1. gaseous CH3Si(CH3)2SiHF2: ωB97X-D3(BJ) dipole moment 2.84 D
2. gaseous Tb(thd)3(C7H10N2) (C7H10N2 has SMILES CN(C)c1ccncc1), from the solid, SG P21, 2 formula units in the primitive cell: rev-vdW-DF2 dipole moment 7.59 D, mean Tb–O bond distance 2.294 Å, mean Tb–N bond distance 2.533 Å
3. gaseous W(CH3O)3Cl2: ωB97X-D3(BJ) dipole moment 1.12 D
4. gaseous Mo(NH2NH)Cp2Cl: ωB97X-D3(BJ) dipole moment 4.23 D
5. gaseous Ir(CH3CH2O)F5: ωB97X-D3(BJ) dipole moment 5.44 D
6. gaseous SiH(CH3)2(OCH2CH3): ωB97X-D3(BJ) dipole moment 0.86 D
7. gaseous Sc(OH)(OiPr)2, name: hydroxodiisopropoxoscandium: ωB97M-V without VV10//ωB97X-D3(BJ) dipole moment 0.35 D
8. gaseous Ta(N(CH3)2)4(OSiH3): ωB97X-D3(BJ) dipole moment 2.58 D
9. gaseous IrH(SiHCl2)Cl(CO)3: ωB97X-D3(BJ) dipole moment 1.58 D
10. gaseous Re(CH3CH(CH3)O)Cl4: ωB97X-D3(BJ) dipole moment 3.80 D
11. gaseous MoCl4F2: ωB97X-D3(BJ) dipole moment 0.00 D
12. gaseous Pd(NH2)(hfac), name: amido(hexafluoroacetylacetonato)palladium: ωB97M-V without VV10//ωB97X-D3(BJ) dipole moment 1.27 D